Relaxed structures from a DFT study of N at the Σ3 (110) twist grain boundary in bcc W

They can include metastable forms and reference structures, such as a clean host or a free molecule. Learned potentials proposed many of the starting structures, and made any amorphous part.

A periodic cell (NW156), relaxed in r2SCAN with the first 24 atoms held:
157
Lattice="7.7624 5.4888 0 -7.7624 5.4888 0 3.8812 0 29.2921" pbc="T T T"
W -5.166 3.671 -0.001
W 2.597 3.671 -0.001
W -2.597 4.562 -0.001
W 5.166 4.562 -0.001
W -5.166 6.416 -0.001
W 2.597 6.415 -0.001
W -2.597 7.307 -0.001
W 5.166 7.307 -0.001
W 2.596 1.818 26.904
W 5.167 3.67 26.904
W 2.596 4.563 26.904
W -2.595 6.415 26.904
W 5.167 6.415 26.904
W 2.596 7.307 26.904
W 5.167 9.159 26.904
W 2.596 10.052 26.904
W 0 2.744 26.976
W 0 5.489 26.976
W 7.762 5.489 26.976
W 0 8.233 26.976
W 3.881 2.744 29.216
W -3.881 5.489 29.216
W 3.881 5.489 29.216
W 3.881 8.233 29.216
W 1.286 1.829 2.202
W 3.876 2.745 2.22
W -1.295 3.66 2.203
W 1.286 4.573 2.203
W -3.886 5.489 2.22
W 3.876 5.489 2.22
W -1.296 6.404 2.203
W 6.466 6.404 2.203
W 1.286 7.318 2.203
W 3.877 8.233 2.22
W -1.295 9.148 2.203
W 1.286 10.062 2.202
W -0.01 2.744 4.432
W 2.576 3.662 4.439
W -2.595 4.571 4.44
W 5.168 4.572 4.439
W -0.009 5.489 4.433
W 7.754 5.488 4.433
W -5.186 6.406 4.439
W 2.576 6.406 4.439
W -2.594 7.316 4.44
W 5.168 7.316 4.439
W -0.009 8.233 4.433
W 2.576 9.15 4.439
W 1.278 1.831 6.674
W 3.867 2.745 6.675
W -1.304 3.657 6.674
W 1.277 4.577 6.673
W -3.896 5.489 6.674
W 3.868 5.489 6.675
W -1.306 6.403 6.675
W 6.458 6.402 6.675
W 1.278 7.322 6.675
W 3.867 8.232 6.675
W -1.305 9.147 6.675
W 1.277 10.065 6.674
W -0.014 2.746 8.914
W 2.567 3.664 8.91
W -2.605 4.572 8.906
W 5.159 4.575 8.91
W -0.016 5.489 8.916
W 7.746 5.49 8.916
W -5.197 6.408 8.908
W 2.565 6.403 8.911
W -2.604 7.32 8.907
W 5.16 7.315 8.909
W -0.019 8.234 8.918
W 2.567 9.15 8.912
W 3.853 2.759 11.12
W -1.305 3.652 11.144
W -3.899 5.496 11.13
W 3.863 5.491 11.135
W -1.313 6.407 11.139
W 6.457 6.402 11.149
W 3.855 8.22 11.117
W 1.272 10.065 11.147
W 1.271 1.834 11.152
W 6.454 3.662 11.154
W 1.266 4.581 11.16
W 1.268 7.315 11.154
W -2.676 4.456 13.275
W -2.623 7.342 13.333
W 2.577 0.934 13.358
W -0.014 2.751 13.44
W 2.583 3.679 13.366
W 5.156 4.574 13.367
W 7.757 5.495 13.443
W 2.578 6.415 13.364
W 5.157 7.281 13.364
W 0.004 8.277 13.438
W 2.573 9.144 13.357
W -0.02 5.513 13.451
N -1.946 5.823 14.565
W 3.875 2.79 15.689
W -3.863 5.512 15.677
W 3.884 5.494 15.685
W 3.892 8.237 15.688
W 1.298 0.922 15.762
W 1.306 3.65 15.77
W -1.209 4.452 15.848
W 6.484 4.569 15.76
W 1.301 6.417 15.77
W -1.261 7.341 15.795
W 6.484 7.278 15.763
W 1.298 9.164 15.76
W 2.61 1.824 17.974
W 0.023 2.728 18.011
W -2.579 3.65 17.983
W 5.186 3.658 17.975
W 2.607 4.574 17.981
W 0.014 5.493 17.997
W 7.777 5.488 17.993
W -2.571 6.404 17.989
W 5.185 6.399 17.979
W 2.608 7.32 17.975
W 0.024 8.244 18.009
W 2.611 10.067 17.968
W 3.895 2.741 20.212
W 1.309 3.658 20.217
W -1.279 4.569 20.223
W 6.481 4.573 20.221
W -3.869 5.485 20.213
W 3.894 5.487 20.214
W 1.31 6.404 20.223
W 9.074 6.399 20.22
W -1.28 7.317 20.224
W 6.481 7.313 20.22
W 3.891 8.231 20.216
W 1.31 9.149 20.22
W 2.596 1.826 22.457
W 0.01 2.742 22.465
W 5.185 3.66 22.458
W 2.597 4.57 22.459
W 0.01 5.487 22.465
W 7.772 5.487 22.463
W -2.577 6.406 22.458
W 5.185 6.405 22.459
W 2.596 7.314 22.459
W 0.01 8.232 22.465
W 5.185 9.148 22.459
W 2.597 10.06 22.46
W 3.886 2.743 24.681
W 1.295 3.658 24.698
W -1.286 4.573 24.697
W 6.476 4.574 24.698
W -3.876 5.488 24.682
W 3.886 5.487 24.681
W 1.295 6.403 24.697
W 9.057 6.402 24.698
W -1.286 7.317 24.698
W 6.476 7.317 24.698
W 3.887 8.232 24.682
W 1.296 9.147 24.698

A periodic cell (NW156), relaxed in r2SCAN with the first 24 atoms held:
157
Lattice="7.7624 5.4888 0 -7.7624 5.4888 0 3.8812 0 29.2921" pbc="T T T"
W -5.166 3.671 -0.001
W 2.597 3.671 -0.001
W -2.597 4.562 -0.001
W 5.166 4.562 -0.001
W -5.166 6.416 -0.001
W 2.597 6.415 -0.001
W -2.597 7.307 -0.001
W 5.166 7.307 -0.001
W 2.596 1.818 26.904
W 5.167 3.67 26.904
W 2.596 4.563 26.904
W -2.595 6.415 26.904
W 5.167 6.415 26.904
W 2.596 7.307 26.904
W 5.167 9.159 26.904
W 2.596 10.052 26.904
W 0 2.744 26.976
W 0 5.489 26.976
W 7.762 5.489 26.976
W 0 8.233 26.976
W 3.881 2.744 29.216
W -3.881 5.489 29.216
W 3.881 5.489 29.216
W 3.881 8.233 29.216
W 1.29 1.829 2.204
W 3.881 2.745 2.222
W -1.291 3.661 2.204
W 1.29 4.574 2.204
W -3.881 5.489 2.222
W 3.881 5.489 2.22
W -1.291 6.405 2.204
W 6.471 6.405 2.204
W 1.291 7.319 2.204
W 3.881 8.234 2.222
W -1.291 9.149 2.204
W 1.29 10.062 2.205
W 0 2.745 4.436
W 2.586 3.662 4.441
W -2.586 4.573 4.442
W 5.177 4.572 4.442
W 0 5.491 4.436
W 7.763 5.488 4.436
W -5.176 6.406 4.442
W 2.585 6.407 4.442
W -2.586 7.317 4.443
W 5.176 7.318 4.441
W 0 8.234 4.437
W 2.585 9.152 4.443
W 1.292 1.832 6.676
W 3.881 2.745 6.681
W -1.293 3.66 6.676
W 1.292 4.581 6.677
W -3.882 5.491 6.683
W 3.881 5.49 6.677
W -1.293 6.404 6.682
W 6.47 6.4 6.678
W 1.292 7.325 6.681
W 3.88 8.236 6.681
W -1.293 9.144 6.681
W 1.293 10.066 6.682
W 0 2.747 8.899
W 2.586 3.667 8.905
W -2.59 4.576 8.922
W 5.175 4.567 8.917
W 0.001 5.497 8.916
W 7.76 5.485 8.916
W -5.173 6.407 8.922
W 2.587 6.415 8.916
W -2.589 7.311 8.925
W 5.176 7.315 8.905
W -0.001 8.236 8.932
W 2.588 9.16 8.925
W 1.276 1.853 11.119
W 3.867 2.76 11.145
W -1.277 3.641 11.118
W 1.29 4.595 11.143
W 3.881 5.492 11.125
W 6.472 6.388 11.143
W 3.895 8.224 11.144
W 6.462 3.639 11.159
W -3.882 5.492 11.175
W -1.283 6.389 11.172
W 1.299 7.344 11.159
W 1.281 10.082 11.172
W 2.347 1.192 13.436
W 2.605 3.775 13.355
W -2.346 4.307 13.433
W 5.171 4.525 13.373
N -3.884 5.49 13.43
W 0.045 5.515 13.439
W 7.718 5.466 13.44
W 2.592 6.46 13.372
W 5.157 7.212 13.354
W -2.625 7.277 13.369
W -0.001 8.235 13.445
W 2.625 9.197 13.369
W -0.001 2.745 13.469
W 3.879 2.756 15.701
W -3.881 5.487 15.669
W 3.881 5.487 15.694
W -1.285 7.318 15.749
W 3.883 8.218 15.7
W 1.285 9.141 15.748
W 1.244 0.897 15.812
W 1.298 3.642 15.755
W -1.245 4.585 15.812
W 6.471 4.567 15.772
W 1.291 6.403 15.772
W 6.462 7.328 15.755
W 2.593 1.824 17.978
W 0 2.741 17.999
W -2.593 3.659 17.978
W 5.171 3.656 17.974
W 2.591 4.57 17.974
W 0.006 5.492 18
W 7.756 5.48 18
W -2.597 6.402 17.961
W 5.171 6.402 17.974
W 2.591 7.316 17.974
W 0 8.23 17.994
W 2.596 10.06 17.961
W 3.882 2.741 20.208
W 1.294 3.657 20.214
W -1.297 4.573 20.215
W 6.466 4.57 20.216
W -3.882 5.486 20.208
W 3.88 5.486 20.211
W 1.296 6.402 20.216
W 9.058 6.399 20.215
W -1.295 7.315 20.217
W 6.467 7.315 20.214
W 3.879 8.232 20.208
W 1.293 9.147 20.217
W 2.587 1.827 22.457
W 0 2.743 22.461
W 5.176 3.659 22.457
W 2.587 4.57 22.457
W 0.001 5.487 22.463
W 7.762 5.488 22.463
W -2.587 6.404 22.455
W 5.175 6.405 22.457
W 2.587 7.316 22.458
W 0 8.232 22.46
W 5.176 9.148 22.456
W 2.587 10.059 22.456
W 3.881 2.743 24.679
W 1.29 3.658 24.697
W -1.291 4.573 24.696
W 6.472 4.573 24.695
W -3.882 5.487 24.679
W 3.881 5.487 24.679
W 1.29 6.403 24.696
W 9.052 6.403 24.696
W -1.291 7.317 24.696
W 6.471 7.317 24.697
W 3.881 8.232 24.679
W 1.29 9.147 24.696

A periodic cell (NW156), relaxed in r2SCAN with the first 24 atoms held:
157
Lattice="7.7624 5.4888 0 -7.7624 5.4888 0 3.8812 0 29.2921" pbc="T T T"
W -5.166 3.671 -0.001
W 2.597 3.671 -0.001
W -2.597 4.562 -0.001
W 5.166 4.562 -0.001
W -5.166 6.416 -0.001
W 2.597 6.415 -0.001
W -2.597 7.307 -0.001
W 5.166 7.307 -0.001
W 2.596 1.818 26.904
W 5.167 3.67 26.904
W 2.596 4.563 26.904
W -2.595 6.415 26.904
W 5.167 6.415 26.904
W 2.596 7.307 26.904
W 5.167 9.159 26.904
W 2.596 10.052 26.904
W 0 2.744 26.976
W 0 5.489 26.976
W 7.762 5.489 26.976
W 0 8.233 26.976
W 3.881 2.744 29.216
W -3.881 5.489 29.216
W 3.881 5.489 29.216
W 3.881 8.233 29.216
W 1.29 1.83 2.205
W 3.881 2.745 2.222
W -1.291 3.661 2.204
W 1.29 4.574 2.205
W -3.881 5.49 2.221
W 3.881 5.489 2.221
W -1.29 6.405 2.205
W 6.472 6.405 2.205
W 1.29 7.318 2.204
W 3.881 8.234 2.221
W -1.291 9.149 2.204
W 1.291 10.063 2.205
W 0 2.745 4.437
W 2.586 3.663 4.442
W -2.585 4.573 4.443
W 5.177 4.573 4.443
W 0.001 5.49 4.438
W 7.763 5.49 4.437
W -5.176 6.407 4.443
W 2.586 6.407 4.442
W -2.585 7.317 4.442
W 5.178 7.317 4.442
W 0 8.234 4.437
W 2.586 9.151 4.442
W 1.292 1.834 6.677
W 3.882 2.746 6.68
W -1.291 3.658 6.679
W 1.293 4.578 6.68
W -3.881 5.49 6.678
W 3.882 5.491 6.678
W -1.292 6.403 6.681
W 6.472 6.404 6.679
W 1.292 7.323 6.678
W 3.882 8.235 6.68
W -1.291 9.147 6.678
W 1.292 10.066 6.678
W 0.002 2.748 8.924
W 2.587 3.664 8.915
W -2.583 4.578 8.917
W 5.18 4.575 8.916
W 0.001 5.491 8.923
W 7.763 5.492 8.92
W -5.178 6.408 8.916
W 2.584 6.405 8.917
W -2.586 7.319 8.915
W 5.178 7.32 8.918
W -0.001 8.235 8.924
W 2.586 9.152 8.918
W 3.882 2.748 11.137
W -3.887 5.498 11.13
W 3.888 5.487 11.13
W 3.882 8.237 11.132
W 1.291 1.832 11.155
W -1.287 3.666 11.151
W 6.473 3.663 11.155
W 1.285 4.575 11.168
W -1.284 6.408 11.169
W 6.474 6.409 11.157
W 1.288 7.318 11.151
W 1.29 10.063 11.157
W -2.637 4.592 13.315
W 2.638 6.393 13.315
W 2.592 0.923 13.356
W 0.001 2.733 13.43
W 2.597 3.658 13.38
W 5.172 4.574 13.356
W 7.763 5.491 13.438
W -2.595 7.328 13.381
W 5.182 7.337 13.375
W 0.003 8.248 13.43
W 2.582 9.139 13.374
W 0.002 5.491 13.46
W 3.88 2.743 15.687
W -1.541 4.294 15.689
W -3.93 5.514 15.69
N -0.001 5.485 15.7
W 3.929 5.46 15.691
W 1.541 6.673 15.694
W 3.879 8.232 15.657
W 1.292 0.964 15.755
W 1.256 3.706 15.758
W 6.47 4.516 15.755
W 6.488 7.202 15.775
W -1.256 7.261 15.758
W 1.273 9.255 15.776
W 2.581 1.852 17.97
W -0.012 2.73 17.984
W -2.605 3.635 18.011
W 5.181 3.631 17.97
W 2.599 4.59 17.957
W 0 5.486 17.955
W 7.762 5.486 18.004
W -2.599 6.383 17.958
W 5.172 6.382 17.985
W 2.606 7.338 18.011
W 0.012 8.242 17.984
W 2.591 10.079 17.984
W 3.881 2.742 20.199
W 1.292 3.665 20.208
W -1.29 4.571 20.21
W 6.47 4.563 20.215
W -3.883 5.492 20.215
W 3.883 5.48 20.216
W 1.29 6.401 20.209
W 9.054 6.409 20.214
W -1.292 7.308 20.208
W 6.469 7.311 20.226
W 3.881 8.231 20.232
W 1.293 9.15 20.226
W 2.586 1.829 22.454
W 0.001 2.745 22.459
W 5.176 3.657 22.453
W 2.585 4.571 22.451
W 0 5.487 22.458
W 7.763 5.487 22.463
W -2.585 6.404 22.451
W 5.176 6.402 22.456
W 2.586 7.313 22.458
W 0 8.23 22.459
W 5.177 9.151 22.457
W 2.586 10.062 22.456
W 3.881 2.743 24.678
W 1.291 3.658 24.696
W -1.29 4.574 24.696
W 6.471 4.573 24.695
W -3.881 5.488 24.68
W 3.881 5.487 24.68
W 1.29 6.402 24.696
W 9.053 6.403 24.696
W -1.291 7.318 24.695
W 6.473 7.318 24.697
W 3.881 8.232 24.679
W 1.29 9.146 24.697

A periodic cell (NW156), relaxed in r2SCAN with the first 24 atoms held:
157
Lattice="7.7624 5.4888 0 -7.7624 5.4888 0 3.8812 0 29.2921" pbc="T T T"
W -5.166 3.671 -0.001
W 2.597 3.671 -0.001
W -2.597 4.562 -0.001
W 5.166 4.562 -0.001
W -5.166 6.416 -0.001
W 2.597 6.415 -0.001
W -2.597 7.307 -0.001
W 5.166 7.307 -0.001
W 2.596 1.818 26.904
W 5.167 3.67 26.904
W 2.596 4.563 26.904
W -2.595 6.415 26.904
W 5.167 6.415 26.904
W 2.596 7.307 26.904
W 5.167 9.159 26.904
W 2.596 10.052 26.904
W 0 2.744 26.976
W 0 5.489 26.976
W 7.762 5.489 26.976
W 0 8.233 26.976
W 3.881 2.744 29.216
W -3.881 5.489 29.216
W 3.881 5.489 29.216
W 3.881 8.233 29.216
W 1.28 1.868 2.203
W 3.87 2.783 2.219
W -1.302 3.699 2.202
W 1.279 4.612 2.203
W -3.892 5.527 2.219
W 3.87 5.528 2.219
W -1.302 6.443 2.202
W 6.461 6.443 2.202
W 1.279 7.357 2.202
W 3.87 8.272 2.22
W -1.302 9.187 2.202
W 1.28 10.101 2.203
W -0.018 2.816 4.432
W 2.566 3.735 4.438
W -2.604 4.645 4.439
W 5.158 4.645 4.438
W -0.019 5.559 4.432
W 7.744 5.56 4.431
W -5.196 6.479 4.438
W 2.566 6.48 4.438
W -2.605 7.389 4.438
W 5.158 7.389 4.438
W -0.018 8.304 4.432
W 2.567 9.224 4.438
W 1.264 1.941 6.671
W 3.851 2.854 6.672
W -1.321 3.766 6.677
W 1.263 4.684 6.672
W -3.91 5.598 6.675
W 3.85 5.6 6.672
W -1.321 6.509 6.675
W 6.441 6.512 6.674
W 1.264 7.429 6.67
W 3.852 8.344 6.675
W -1.322 9.255 6.672
W 1.265 10.174 6.671
W 2.554 1.064 8.911
W -0.036 2.89 8.916
W 2.549 3.806 8.912
W -2.623 4.716 8.912
W 5.132 4.722 8.899
W -0.037 5.632 8.916
W 7.726 5.638 8.907
W 2.551 6.548 8.913
W -2.626 7.46 8.903
W 5.136 7.463 8.91
W -0.038 8.38 8.902
W 2.551 9.294 8.913
W 1.254 2.008 11.147
W 3.833 2.93 11.137
W -1.333 3.826 11.146
W 6.403 3.849 11.095
W -3.917 5.67 11.136
W 3.827 5.677 11.147
W -1.332 6.578 11.143
W 6.427 6.578 11.141
W 1.249 7.501 11.132
W 3.839 8.412 11.145
W 1.258 10.252 11.134
W 1.246 4.753 11.162
W -0.087 8.508 13.277
W 2.564 1.16 13.38
W -0.033 2.892 13.403
W 2.561 3.897 13.386
W -2.616 4.755 13.381
W 5.123 4.78 13.363
W -0.071 5.607 13.401
W 7.728 5.678 13.394
W 2.539 6.676 13.401
W -2.63 7.517 13.362
W 5.127 7.507 13.38
W 2.587 9.433 13.38
N 0.596 7.209 14.592
W 1.288 0.738 15.738
W 3.888 2.624 15.713
W 6.471 4.402 15.726
W -3.877 5.372 15.715
W 3.919 5.35 15.735
W -1.269 7.107 15.71
W 6.471 7.129 15.74
W 3.883 8.12 15.726
W 1.28 8.972 15.742
W 1.298 3.455 15.75
W -1.283 4.376 15.762
W 1.398 6.075 15.946
W 2.599 1.693 17.974
W 0.008 2.588 17.991
W -2.582 3.524 17.982
W 5.195 3.51 17.967
W 2.626 4.41 18.02
W -0.006 5.323 18.022
W 7.772 5.336 17.975
W -2.584 6.27 17.975
W 5.19 6.266 17.983
W 2.609 7.194 18.008
W 0.015 8.079 17.995
W 2.594 9.934 17.971
W 3.895 2.628 20.221
W 1.302 3.544 20.226
W -1.292 4.461 20.226
W 6.48 4.462 20.211
W -3.874 5.383 20.215
W 3.895 5.378 20.218
W 1.305 6.292 20.235
W 9.065 6.292 20.217
W -1.285 7.208 20.217
W 6.479 7.206 20.217
W 3.892 8.13 20.222
W 1.303 9.042 20.221
W 2.592 1.753 22.457
W 0.005 2.67 22.465
W 5.183 3.588 22.459
W 2.594 4.497 22.462
W 0.005 5.415 22.469
W 7.769 5.415 22.463
W -2.58 6.332 22.462
W 5.183 6.332 22.461
W 2.593 7.243 22.462
W 0.006 8.162 22.465
W 5.181 9.077 22.461
W 2.592 9.989 22.459
W 3.884 2.706 24.682
W 1.293 3.62 24.699
W -1.288 4.535 24.7
W 6.474 4.535 24.698
W -3.879 5.45 24.682
W 3.884 5.45 24.681
W 1.293 6.365 24.698
W 9.055 6.365 24.698
W -1.288 7.281 24.698
W 6.475 7.28 24.698
W 3.883 8.195 24.683
W 1.292 9.109 24.698

A periodic cell (NW156), relaxed in r2SCAN with the first 24 atoms held:
157
Lattice="7.7624 5.4888 0 -7.7624 5.4888 0 3.8812 0 29.2921" pbc="T T T"
W -5.166 3.671 -0.001
W 2.597 3.671 -0.001
W -2.597 4.562 -0.001
W 5.166 4.562 -0.001
W -5.166 6.416 -0.001
W 2.597 6.415 -0.001
W -2.597 7.307 -0.001
W 5.166 7.307 -0.001
W 2.596 1.818 26.904
W 5.167 3.67 26.904
W 2.596 4.563 26.904
W -2.595 6.415 26.904
W 5.167 6.415 26.904
W 2.596 7.307 26.904
W 5.167 9.159 26.904
W 2.596 10.052 26.904
W 0 2.744 26.976
W 0 5.489 26.976
W 7.762 5.489 26.976
W 0 8.233 26.976
W 3.881 2.744 29.216
W -3.881 5.489 29.216
W 3.881 5.489 29.216
W 3.881 8.233 29.216
W 1.293 1.867 2.203
W 3.883 2.782 2.22
W -1.288 3.698 2.201
W 1.294 4.611 2.203
W -3.879 5.527 2.22
W 3.884 5.527 2.218
W -1.288 6.442 2.202
W 6.474 6.442 2.201
W 1.293 7.356 2.203
W 3.884 8.271 2.22
W -1.288 9.187 2.202
W 1.293 10.101 2.203
W 0.007 2.814 4.432
W 2.593 3.733 4.437
W -2.578 4.643 4.439
W 5.184 4.644 4.438
W 0.007 5.559 4.432
W 7.77 5.559 4.432
W -5.169 6.477 4.438
W 2.593 6.478 4.438
W -2.578 7.388 4.438
W 5.184 7.388 4.438
W 0.008 8.303 4.432
W 2.593 9.222 4.439
W 1.303 1.938 6.671
W 3.89 2.852 6.671
W -1.282 3.762 6.675
W 1.302 4.682 6.671
W -3.871 5.595 6.674
W 3.891 5.598 6.673
W -1.28 6.508 6.672
W 6.481 6.509 6.676
W 1.303 7.427 6.672
W 3.891 8.341 6.676
W -1.28 9.254 6.672
W 1.304 10.171 6.674
W 2.6 1.058 8.914
W 0.013 2.882 8.915
W 2.593 3.805 8.905
W -2.572 4.711 8.909
W 5.189 4.72 8.903
W 0.016 5.623 8.908
W 7.781 5.637 8.908
W 2.602 6.548 8.914
W -2.571 7.46 8.895
W 5.19 7.461 8.913
W 0.019 8.376 8.911
W 2.603 9.292 8.919
W 3.88 2.942 11.106
W 6.512 3.855 11.107
W 1.304 4.739 11.148
W -3.86 5.673 11.133
W 3.895 5.676 11.137
W -1.267 6.561 11.118
W 1.314 7.485 11.146
W 1.304 1.993 11.153
W -1.282 3.82 11.156
W 6.486 6.573 11.152
W 3.897 8.416 11.153
W 1.319 10.241 11.161
W -2.478 7.676 13.179
W 2.618 1.158 13.417
W 0.009 2.888 13.413
W 2.606 3.889 13.365
W -2.594 4.781 13.384
W 5.185 4.809 13.376
W 0.007 5.629 13.402
W 7.776 5.637 13.415
W 2.6 6.624 13.389
W 5.175 7.526 13.388
W 0.046 8.399 13.394
W 2.597 9.353 13.4
N -3.275 6.545 14.54
W 3.816 2.655 15.726
W 1.271 3.508 15.745
W -1.289 4.316 15.746
W 6.448 4.365 15.741
W 3.853 5.368 15.726
W 1.252 6.245 15.745
W -1.339 7.073 15.725
W 6.45 7.1 15.747
W 3.854 8.071 15.738
W 1.258 0.747 15.764
W -3.96 5.24 15.85
W 1.248 8.971 15.763
W 2.558 1.685 17.984
W -0.029 2.592 17.992
W 5.136 3.509 17.966
W 2.556 4.438 17.981
W -0.035 5.34 17.983
W 7.721 5.333 17.99
W -2.625 6.249 17.997
W 5.143 6.253 17.982
W 2.554 7.175 17.986
W -0.047 8.074 17.981
W 5.148 8.987 17.994
W 2.529 9.904 18.032
W 3.851 2.632 20.213
W 1.264 3.547 20.218
W -1.32 4.459 20.218
W 6.44 4.459 20.218
W -3.911 5.373 20.227
W 3.851 5.373 20.212
W 1.262 6.289 20.22
W 9.024 6.292 20.227
W -1.321 7.206 20.217
W 6.443 7.201 20.219
W 3.852 8.116 20.222
W 1.256 9.031 20.23
W 2.567 1.753 22.458
W -0.019 2.669 22.464
W 5.157 3.587 22.459
W 2.567 4.496 22.458
W -0.019 5.413 22.464
W 7.742 5.413 22.467
W -2.605 6.331 22.461
W 5.157 6.33 22.461
W 2.566 7.239 22.459
W -0.022 8.156 22.467
W 5.158 9.074 22.461
W 2.565 9.985 22.462
W 3.87 2.704 24.682
W 1.28 3.619 24.698
W -1.301 4.533 24.697
W 6.46 4.534 24.698
W -3.892 5.449 24.682
W 3.87 5.449 24.681
W 1.279 6.363 24.699
W 9.041 6.364 24.699
W -1.302 7.278 24.698
W 6.461 7.278 24.698
W 3.87 8.193 24.682
W 1.279 9.108 24.7

A periodic cell (NW156), relaxed in r2SCAN with the first 24 atoms held:
157
Lattice="7.7624 5.4888 0 -7.7624 5.4888 0 3.8812 0 29.2921" pbc="T T T"
W -5.166 3.671 -0.001
W 2.597 3.671 -0.001
W -2.597 4.562 -0.001
W 5.166 4.562 -0.001
W -5.166 6.416 -0.001
W 2.597 6.415 -0.001
W -2.597 7.307 -0.001
W 5.166 7.307 -0.001
W 2.596 1.818 26.904
W 5.167 3.67 26.904
W 2.596 4.563 26.904
W -2.595 6.415 26.904
W 5.167 6.415 26.904
W 2.596 7.307 26.904
W 5.167 9.159 26.904
W 2.596 10.052 26.904
W 0 2.744 26.976
W 0 5.489 26.976
W 7.762 5.489 26.976
W 0 8.233 26.976
W 3.881 2.744 29.216
W -3.881 5.489 29.216
W 3.881 5.489 29.216
W 3.881 8.233 29.216
W 1.285 1.819 2.201
W 3.875 2.734 2.218
W -1.297 3.651 2.203
W 1.284 4.564 2.201
W -3.887 5.479 2.218
W 3.875 5.479 2.219
W -1.297 6.395 2.202
W 6.466 6.395 2.202
W 1.284 7.308 2.201
W 3.876 8.223 2.218
W -1.297 9.14 2.203
W 1.285 10.052 2.201
W -0.012 2.727 4.431
W 2.573 3.643 4.437
W -2.598 4.553 4.437
W 5.165 4.553 4.437
W -0.012 5.471 4.432
W 7.75 5.472 4.432
W -5.189 6.388 4.437
W 2.573 6.388 4.436
W -2.598 7.298 4.438
W 5.165 7.298 4.438
W -0.012 8.216 4.431
W 2.574 9.133 4.437
W 1.274 1.806 6.672
W 3.864 2.717 6.67
W -1.31 3.63 6.671
W 1.274 4.549 6.671
W -3.899 5.462 6.673
W 3.864 5.462 6.671
W -1.31 6.375 6.67
W 6.454 6.376 6.67
W 1.274 7.294 6.671
W 3.864 8.206 6.671
W -1.31 9.119 6.671
W 1.274 10.039 6.672
W -0.024 2.708 8.914
W 2.562 3.625 8.907
W -2.612 4.537 8.907
W 5.153 4.538 8.906
W -0.024 5.452 8.91
W 7.74 5.456 8.913
W -5.2 6.371 8.907
W 2.563 6.37 8.902
W -2.612 7.282 8.909
W 5.153 7.282 8.91
W -0.026 8.201 8.906
W 2.561 9.115 8.906
W 3.851 2.698 11.133
W -1.322 3.616 11.143
W 6.443 3.623 11.14
W 1.264 4.526 11.137
W -3.914 5.438 11.131
W 3.86 5.434 11.124
W -1.325 6.362 11.13
W 1.262 7.277 11.124
W 3.854 8.186 11.128
W 1.266 10.025 11.142
W 1.264 1.787 11.152
W 6.445 6.364 11.151
W -2.636 4.509 13.346
W 2.589 6.34 13.298
W -2.637 7.258 13.345
W 2.566 0.86 13.369
W -0.03 2.726 13.427
W 2.553 3.601 13.384
W 5.122 4.512 13.372
W -0.049 5.451 13.386
W 7.735 5.471 13.427
W 5.151 7.252 13.361
W -0.057 8.221 13.358
W 2.556 9.078 13.367
W 1.191 6.82 15.453
W 3.866 2.793 15.695
W -1.298 4.668 15.724
W 6.444 4.683 15.736
W -3.889 5.549 15.681
W 3.839 5.555 15.696
W -1.338 7.439 15.726
W 3.895 8.317 15.673
W 1.267 9.379 15.74
W 1.277 1.074 15.751
W 1.272 3.805 15.775
W 6.469 7.408 15.75
N 1.912 5.594 16.771
W 0.026 5.561 17.949
W 2.59 7.372 17.933
W 2.605 1.859 17.986
W 0.005 2.805 17.996
W -2.581 3.713 17.96
W 5.211 3.705 17.986
W 7.768 5.567 17.987
W -2.573 6.454 17.968
W 5.184 6.46 17.978
W 0.01 8.315 17.957
W 2.602 10.118 17.973
W 2.711 4.479 18.162
W 1.297 3.68 20.245
W -1.279 4.614 20.206
W 6.493 4.606 20.221
W -3.864 5.518 20.209
W 3.913 5.532 20.244
W 1.313 6.436 20.215
W 9.068 6.433 20.221
W -1.269 7.346 20.206
W 6.479 7.358 20.221
W 3.892 8.271 20.2
W 1.31 9.178 20.2
W 3.921 2.745 20.25
W 2.599 1.844 22.463
W 0.006 2.764 22.471
W 5.194 3.68 22.461
W 2.601 4.59 22.471
W 0.01 5.51 22.462
W 7.777 5.507 22.464
W -2.567 6.419 22.461
W 5.192 6.432 22.464
W 2.598 7.34 22.457
W 0.015 8.252 22.458
W 5.187 9.173 22.457
W 2.6 10.08 22.456
W 3.889 2.753 24.683
W 1.296 3.67 24.701
W -1.284 4.584 24.698
W 6.48 4.584 24.699
W -3.875 5.498 24.68
W 3.889 5.5 24.684
W 1.297 6.415 24.696
W 9.06 6.413 24.699
W -1.282 7.329 24.696
W 6.479 7.329 24.699
W 3.888 8.244 24.68
W 1.298 9.157 24.696
